Computed values

Task: estimate the HSE06 + one-dimensional multiphonon theory result for a vacancy of O next to a vacancy of Zn in InGaZnO4 in P2/m (with its cations ordered, on the O site with 2 Ga + 2 Zn neighbours at a mean 1.99 Å, net spin 1 μB at charge +1 and 0 μB at charge 0) (remark: one charge is never the lowest (negative U); the carrier changes its orbital on the way; from an extrapolated curve; near or past the s-wave limit, so it only shows fast capture; such values missed their lab check badly, and real capture can be far faster).
Answer: direct multiphonon capture cross-section at 300 K (hole capture at charge 0) 2.5e-14 cm², direct multiphonon capture cross-section at 150 K (hole capture at charge 0) 3.6e-14 cm², direct multiphonon capture cross-section at 450 K (hole capture at charge 0) 2e-14 cm², direct multiphonon capture coefficient at 300 K (hole capture at charge 0) 2.1e-07 cm³/s and activation energy of the capture cross-section near 300 K (hole capture at charge 0) -0.01 eV